Calculated properties

Within DFT (r2SCAN), a Si dangling bond (backed by two Ge and one O) near the interface of HfO2/SiO2 on Si0.75Ge0.25(001) strained to Si (0.4 Å into the Si0.75Ge0.25 from interface 4, the lower (001) face of Si0.75Ge0.25 against SiO2, total charge -1, reaction: Si-H + H in a bond of the channel → bare Si + H2) (remark: one path at one site in one model; the bonds that change differ from those named; an end point may not be fully relaxed; the products have a lower arrangement; the same calculation in HSE06 missed its lab check) is found to have an energy of the final state relative to the neutral dangling bond alone, H2 in the gas and an electron at the conduction edge of Si0.75Ge0.25 of -0.02 eV.